Simulation summary

O on N's site in a stack of monoclinic HfO2(010) between TiN(001) electrodes with 7.5 more O per nm², 4.4 angstrom beneath interface no. 1 within the electrode, bonding partners 6 Ti, 9.4×10¹³ per square centimetre
functional: HSE06 hybrid DFT
remark: one site in one model; not checked against measurements
formation energy at the electrode's Fermi level (against O2 molecules and N2 molecules): -2.00 eV

wurtzite Al0.67Sc0.33N(0001) capacitor with N-terminated WN(0001) electrodes under short-circuit boundary conditions, 8-cation-layer monodomain film, minority cations ordered in zigzag chains, sharp interfaces, NiAs-structure WN electrodes strained to the film lattice
functional: RPBE on r²SCAN+rVV10 geometries
remark: not checked against measurements; an electrode reconstructed; a band edge is near the Fermi level in r2SCAN+rVV10, so carriers may spill into the film
out-of-plane electric field in the film (negative if it opposes the polarization): 2.0 MV/cm

H/Si(001)-(2×1), reaction GeCl4(g) + H* → GeCl3* + HCl(g) (exchange with a surface group; the two bonds swap partners) at a surface Si atom, surface supercell of 2.36 nm²
functional: r²SCAN+rVV10
length of the new Ge-Si bond in the product: 2.39 Å

bimolecular gas-phase exchange Ga(CH3)3 + BCl3 → Ga(CH3)2Cl + BCl2CH3
functional: transition-state theory with Eckart tunneling on PBE0-D3(BJ)//ωB97X-D3(BJ)
remark: not checked against measurements
log10 of the rate constant in cm³ molecule⁻¹ s⁻¹ (100 °C, high-pressure limit): -17.7
log10 of the rate constant in cm³ molecule⁻¹ s⁻¹ (200 °C, high-pressure limit): -17.0
log10 of the rate constant in cm³ molecule⁻¹ s⁻¹ (300 °C, high-pressure limit): -16.5
log10 of the rate constant in cm³ molecule⁻¹ s⁻¹ (400 °C, high-pressure limit): -16.2

O(2×2)/Ru(0001) surface with hcp-site O at 1/4 ML coverage, surface O atom (bonded to 3 Ru, and to Hf of the adsorbate; 0.2 Å above the adsorbate-free surface's top heavy atom) beside intact adsorbed HfCl4, coverage = 0.99/nm2
functional: r²SCAN ΔSCF on r²SCAN+rVV10 geometries
remark: its lab check passed, but had no case like this
core-level O 1s binding energy (from the Fermi level, calibrated to one measured line): 530.77 eV

loss of one H atom from adsorbed HCOOH to the Mo(110) surface, leaving COOH* and H*, at an oxygen precoverage of 10.7 atoms per nm², A = 1.12 nm²
functional: harmonic transition-state theory on r²SCAN+rVV10//rev-vdW-DF2
remark: the same calculation in rev-vdW-DF2 missed its lab check on clean surfaces' barriers; the layer has a lower arrangement that the search missed; the barrier may be far too high, as the path may not begin at the reactant's lowest pose; counts from the reactant's rearranged layer; the top may be too high, as its layer is in a higher form than the reactant's; any barrier to entering the layer is left out
log10 of the reaction probability per collision from the gas (300 °C, if the layer doesn't block it): 0.0

adsorbate-free W (110) facet, reacted tricarbonyl(1,3-cyclohexadiene)ruthenium (split into C8H8O2Ru (on W) and CO (on W)), coverage = 0.88/nm2
functional: r²SCAN on r²SCAN+rVV10 geometries
remark: other products may be lower
work function with the adsorbate: 4.36 eV

Hf(NEt2)4 adsorbed on amorphous HfO2 with 6.7 OH per nm², molecular adsorption, coverage 0.42 nm⁻²
functional: RPBE-D3//r²SCAN+rVV10
remark: not checked against measurements; one small patch, and a learned potential made the glass; at best metastable, as a reacted form is lower in r2SCAN+rVV10
adsorption energy (negative if bound): -1.49 eV

amorphous InGaZnO_x (In/Ga/Zn molar ratio 2/2/1), O atom (bonded to 3 In and 1 Ga; 3.96 Å from the defect) at interstitial H (charge +1; as a hydroxyl; nearest metals In at 2.3 Å, In at 2.6 Å, In at 2.7 Å, In at 2.7 Å and Ga at 3.0 Å)
functional: HSE06 on r²SCAN geometries
remark: such values missed their lab check; a learned potential made the glass; includes a lasting rearrangement of the glass
quadrupole coupling C_Q of ¹⁷O: 2.54 MHz

wurtzite GaN in P63mc, P on N's site, in its lowest form at each charge
functional: DD-r²SCAN
remark: not checked against measurements
relaxation volume (charge 0): 14.3 Å³
slope of the formation energy with tensile biaxial strain in the (001) plane (charge 0): -272 meV/%
slope of the formation energy with tensile strain under uniaxial stress along [100] (charge 0): -92 meV/%

rutile TiO2 with 1 Be for Ti and 1 interstitial Be in 16 formula units, lowest arrangement found, stress-free, space group C2/m, the ideal rutile cell's axes a ≤ b, single domain at 0 K and fixed strain
functional: DFT (PBEsol)
remark: the same calculation in r2SCAN+rVV10 missed its lab check; the rutile cell is partly reconstructed; the rutile cell can't hold a distortion that may lower it; undoped rutile TiO2 comes out much too soft
permittivity between fields of ±1 MV/cm (along c): 245
polarization induced by 1 MV/cm (along c): 21.60 μC/cm²
energy density stored at 1 MV/cm (along c): 9.11 J/cm³

RuCp2 adsorbed on fluorinated anatase TiO2(101), with 5.2 terminal F and 5.2 bridging F per nm², molecular adsorption, coverage 0.86 nm⁻²
functional: RPBE-D3//r²SCAN+rVV10
remark: not checked against measurements; the gap nearly closes, so it's sensitive to the cell and method
adsorption energy (negative if bound): -0.95 eV